Simulation summary

We ran r²SCAN on a Si dangling bond (backed by two Si and one Ge, a centre of the Pb family) with added F near the interface of SiO₂ on strained Si₀.₇₅Ge₀.₂₅(001), lattice-matched in-plane to Si (0.9 Å into the Si0.75Ge0.25 from interface 1) (remark: one site in one model; the site was built around H, so may be tight; a lower structure may be missing; not checked against measurements) and found that its Eb,F (positive if bound) w.r.t. interstitial F 8.4 Å into Si₀.₇₅Ge₀.₂₅ at EF = EV(Si₀.₇₅Ge₀.₂₅) is 2.73 eV, its binding energy of F (positive for bound) referenced to the F interstitial 8.4 Å deep in Si₀.₇₅Ge₀.₂₅, EF at midgap of Si₀.₇₅Ge₀.₂₅ is 3.01 eV and its binding energy of F (positive for bound) referenced to the F interstitial 8.4 Å deep in Si₀.₇₅Ge₀.₂₅, EF at the conduction-band minimum of Si₀.₇₅Ge₀.₂₅ is 2.60 eV.